crystal & symmetry & system & theory & remark & result \\
\hline
La$_{2}$Au$_{6}$Al & P$\bar{3}$m1 & (11$\bar{2}$0) surface, d$_{slab}$ = 6.3 Å & HSE12 & - & electronic DOS in a window of about ±0.2 eV centered on the Fermi energy 0.356 states/eV per atom \\
TiTaNb & I4mm & - & GGA-PBEsol & - & electronic DOS in a window of about ±0.2 eV centered on the Fermi energy 1.792 states/eV per atom; ⟨v$_{F}$⟩ 3.245 10⁵ m/s \\
CrIr$_{2}$ & Cmcm & - & HSE12 & - & electronic DOS in a window of about ±0.2 eV centered on the Fermi energy 0.499 states/eV per atom \\
AuCu$_{8}$ & - & (101) film, slab thickness ca. 10 Å, Miller indices {311} in the underlying cubic lattice, Pd substitution at the outermost Cu positions & r2SCAN meta-GGA & - & electronic DOS in a window of about ±0.2 eV centered on the Fermi energy 0.360 states/eV per atom \\
PdIn$_{2}$ & I4/mcm & (100) surface, d$_{slab}$ = 9.8 Å & HSE06 hybrid DFT & - & electronic DOS in a window of about ±0.2 eV centered on the Fermi energy 0.313 states/eV per atom \\
SrMgGe3 & Cmcm & (001) surface, 6.1 Å film & GGA-PBEsol & doubtful & electronic DOS in a window of about ±0.2 eV centered on the Fermi energy 0.440 states/eV per atom \\
La3PSe2 & C2/m & (010) surface, 19.1 Å film & r2SCAN+SOC & - & electronic DOS in a window of about ±0.2 eV centered on the Fermi energy 0.488 states/eV per atom \\
Pd$_{4}$CuAl$_{3}$ & P4/mmm & (110) surface, d$_{slab}$ = 8.6 Å & r2SCAN meta-GGA & doubtful & electronic DOS in a window of about ±0.2 eV centered on the Fermi energy 0.340 states/eV per atom \\
TaNbMoMn & P4mm & (110) surface, 8.8 Å film & r2SCAN meta-GGA & doubtful: the cells may be in different spin or electronic states, so their differences needn't come from the stated change & electronic DOS in a window of about ±0.2 eV centered on the Fermi energy 0.824 states/eV per atom \\
SnMoSe$_{3}$Te & Pm & sheet, 2-layer & r2SCAN meta-GGA & - & electronic DOS in a window of about ±0.2 eV centered on the Fermi energy 0.410 states/eV per atom \\
Sr4In2Ga & - & (10-11) film, about 14 Å thick (on the ordered crystal's own axes), with Ba for the outermost Sr & optB88-vdW & - & electronic DOS in a window of about ±0.2 eV centered on the Fermi energy 0.915 states/eV per atom \\
CrB-type VB & Cmcm & (100) surface, d$_{slab}$ = 4.5 Å & HSE06 hybrid DFT & - & electronic DOS in a window of about ±0.2 eV centered on the Fermi energy 0.385 states/eV per atom \\
ZrCoGe & P4/nmm & (100) surface, 5.7 Å film & r2SCAN meta-GGA & - & electronic DOS in a window of about ±0.2 eV centered on the Fermi energy 0.632 states/eV per atom \\
Mg$_{4}$RhAu$_{2}$Ag & R$\bar{3}$m & (11$\bar{2}$0) surface, d$_{slab}$ = 9.1 Å & optPBE-vdW & doubtful & electronic DOS in a window of about ±0.2 eV centered on the Fermi energy 0.458 states/eV per atom \\
VRuAg2 & P4/nmm & (100) surface, 8.8 Å film & GGA-PBEsol & - & electronic DOS in a window of about ±0.2 eV centered on the Fermi energy 0.495 states/eV per atom \\
KRhF$_{6}$ & R$\bar{3}$ & (11$\bar{2}$0) surface, d$_{slab}$ = 3.7 Å & GGA-PBEsol & - & electronic DOS in a window of about ±0.2 eV centered on the Fermi energy 0.952 states/eV per atom; spin polarisation near the Fermi level -100 %; maximum spin magnetic moment on a single atom 1.036 μ_B \\
Ti$_{3}$Ir$_{2}$NiGa$_{3}$ & P$\bar{6}$2m & - & r2SCAN-L & - & electronic DOS in a window of about ±0.2 eV centered on the Fermi energy 0.276 states/eV per atom \\
Ti$_{4}$AuInC$_{2}$ & P$\bar{6}$m2 & (11$\bar{2}$0) surface, d$_{slab}$ = 4.6 Å & GGA-PBEsol & - & electronic DOS in a window of about ±0.2 eV centered on the Fermi energy 0.862 states/eV per atom \\
LaAuZn$_{2}$Si & Imm2 & - & HSE06 hybrid DFT & - & electronic DOS in a window of about ±0.2 eV centered on the Fermi energy 0.290 states/eV per atom \\
tetragonal FeGe$_{2}$RuSr & I$\bar{4}$m2 & (100) facet, 8.2 Å thick & r2SCAN meta-GGA & - & electronic DOS in a window of about ±0.2 eV centered on the Fermi energy 0.536 states/eV per atom; spin polarisation near the Fermi level -10.69 %; maximum spin magnetic moment on a single atom 2.713 μ_B \\
V$_{3}$Zn$_{3}$Al & P6$_{3}$/m & (0001) surface, d$_{slab}$ = 10.9 Å & r2SCAN meta-GGA & - & electronic DOS in a window of about ±0.2 eV centered on the Fermi energy 0.696 states/eV per atom \\
Ir$_{2}$PdSn$_{4}$ & R$\bar{3}$m & (10$\bar{1}$1) surface, d$_{slab}$ = 3.6 Å & vdW-DF & - & electronic DOS in a window of about ±0.2 eV centered on the Fermi energy 0.755 states/eV per atom \\
LaScPt$_{2}$Zn & I$\bar{4}$m2 & (100) surface, d$_{slab}$ = 6.1 Å & HSE06 hybrid DFT & - & electronic DOS in a window of about ±0.2 eV centered on the Fermi energy 0.446 states/eV per atom \\
In$_{5}$NP$_{2}$Sb$_{2}$ & R3m & - & HSE06 hybrid DFT & - & electronic DOS in a window of about ±0.2 eV centered on the Fermi energy 0.080 states/eV per atom \\
ordered LaGa$_{0.5}$Al$_{2.5}$ & Amm2 & (010) surface, d$_{slab}$ = 13.2 Å & r2SCAN meta-GGA & doubtful & electronic DOS in a window of about ±0.2 eV centered on the Fermi energy 0.465 states/eV per atom \\
HfTi$_{2}$C$_{2}$N & I4mm & (110) surface, d$_{slab}$ = 8.8 Å & MS-PBEl & - & electronic DOS in a window of about ±0.2 eV centered on the Fermi energy 0.224 states/eV per atom \\
AuCu$_{3}$In & Imma & (001) surface, d$_{slab}$ = 19.1 Å & optPBE-vdW & - & electronic DOS in a window of about ±0.2 eV centered on the Fermi energy 0.290 states/eV per atom \\
Au$_{2}$Ag$_{3}$Zn$_{6}$ & C2/m & (100) surface, d$_{slab}$ = 6.2 Å & GAM & doubtful & electronic DOS in a window of about ±0.2 eV centered on the Fermi energy 0.262 states/eV per atom \\
Zr2TaFe & - & (110) film, about 9 Å thick, with Mn for the outermost Fe & BLYP & - & electronic DOS in a window of about ±0.2 eV centered on the Fermi energy 0.983 states/eV per atom \\
MoVC2 & P-3m1 & (10-10) surface, 12.4 Å film & HSE06 hybrid DFT & - & electronic DOS in a window of about ±0.2 eV centered on the Fermi energy 0.433 states/eV per atom \\
NbW & Amm2 & (110) surface, 8.3 Å film & rev-vdW-DF2 & - & electronic DOS in a window of about ±0.2 eV centered on the Fermi energy 0.893 states/eV per atom \\
Ti$_{3}$Nb$_{2}$ & I4/mmm & - & TM & - & electronic DOS in a window of about ±0.2 eV centered on the Fermi energy 1.728 states/eV per atom \\